Computed values

Formula, Case, Theory, Remark, O K-edge absorption intensity at the top of peak 1 of 2 (as a cross section) [Mb], Maximum cross-section σ_max of O K-edge absorption peak 2 of 2 [Mb]
amorphous InGaZnO4 of low density (5.53 g/cm³), "O atom (neighbours Zn at 1.83 Å (which has 3 O), Ga at 1.84 Å (4 O), In at 2.15 Å (6 O); 3.07 Å from the defect) at an O vacancy (charge +2; the missing O was bonded to 1 Ga and 3 Zn; nearest metals Ga at 2.3 Å, Zn at 2.6 Å, Zn at 3.1 Å, Zn at 3.5 Å and Ga at 3.6 Å), 1 eV broadening, energy scale calibrated to ZnO's measured peak", r2SCAN with half a core hole, not checked against measurements; a learned potential made the glass, 1.02, 1.11
amorphous oxide of Ga and Zn in the atomic ratio 1:1, "O atom (neighbours Ga at 1.83 Å (which has 4 O), Ga at 1.87 Å (4 O), Ga at 2.18 Å (6 O); 2.01 Å from the defect) at an O vacancy (charge +2; the missing O was bonded to 2 Ga and 1 Zn; nearest metals Zn at 1.6 Å, Ga at 2.2 Å, Ga at 2.6 Å, Zn at 3.2 Å and Ga at 3.3 Å), 1 eV line broadening, absolute energy scale set by the measured peak of ZnO", r2SCAN with a full core hole, not checked against measurements; a learned potential made the glass; includes a lasting rearrangement of the glass, 0.99, 0.97
amorphous In-Ga-Zn oxide (In:Ga:Zn = 2:1:3), "O atom (of a hydroxyl; neighbours Zn at 2.00 Å (which has 4 O), Zn at 2.04 Å (4 O), In at 2.46 Å (6 O); H at 0.995 Å; 1.0 Å from the defect) at interstitial H (charge +1; as a hydroxyl; nearest metals Zn at 2.5 Å, Zn at 2.5 Å, Zn at 2.6 Å, In at 2.7 Å and In at 3.2 Å), 1 eV broadening, energy scale calibrated to ZnO's measured peak", LAK with a full core hole on r2SCAN geometries, not checked against measurements; a learned potential made the glass; includes a lasting rearrangement of the glass, 1.07, 1.28
amorphous oxide of Ga and Zn in the atomic ratio 1:5, "O atom (of a hydroxyl; neighbours Zn at 1.99 Å (which has 4 O), Zn at 2.00 Å (5 O), Zn at 2.07 Å (5 O); H at 1.008 Å; 1.01 Å from the defect) at interstitial H (charge +1; as a hydroxyl; nearest metals Zn at 2.4 Å, Zn at 2.5 Å, Zn at 2.5 Å, Zn at 2.6 Å and Zn at 2.8 Å), 1 eV line broadening, absolute energy scale set by the measured peak of ZnO", LAK with a full core hole on r2SCAN geometries, not checked against measurements; a learned potential made the glass; includes a lasting rearrangement of the glass, 0.93, 1.36